Simulation summary

Calculations on GaAl2Sb3 (space group Imm2) (-2% uniaxial strain parallel to [010]) with AM05 yield a hole conductivity effective mass (directional harmonic mean) of 0.118 m₀.
With r2SCAN meta-GGA, we obtain for YScAl2N4 (space group Cm) a hole conductivity effective mass (directional harmonic mean) of 0.556 m₀.
Calculations on CO2 (space group P6_222) (at 9 gigapascals) with r2SCAN meta-GGA (remark: doubtful) yield a hole conductivity effective mass (directional harmonic mean) of 1.609 m₀.
With MS2, we obtain for PbSiCTe (space group R3m) (remark: doubtful) a hole conductivity effective mass (directional harmonic mean) of 0.422 m₀.